With HISS, we obtain for TiNiIrSn (space group I-4m2) a volume of 15.0 Å3/atom.